DFT results

We ran r2SCAN on cubic IrMn2Cr (No. 225) (remark: doubtful: the cell is unstable against strain in DFT) and found that its C11 is 150.1 GPa, its C12 is 174.6 GPa and its C44 is 110.8 GPa.
We ran HSE06 on orthorhombic HgSrBaP2 (No. 36) and found that its computed electronic band gap is 1.0 eV.
When trigonal K2CaSe2 (No. 164) is calculated with r2SCAN, the conduction-band effective mass is 0.28 mₑ.
We ran HSE06+D3 on orthorhombic hydrogen chloride (No. 62) (at 1.5 GPa) and found that its a-axis lattice constant is 5.071 Å, its unit-cell parameter b is 5.684 Å, its unit-cell parameter c is 4.751 Å, its ρ is 1.768 g cm⁻³, its mean nearest-neighbour distance is 1.297 Å and its minimum first-shell distance around Cl is 1.297 Å. As measured, HCl (cubic, Fm-3m) at ambient pressure has a density of 1.469 g/cm³ (107 K).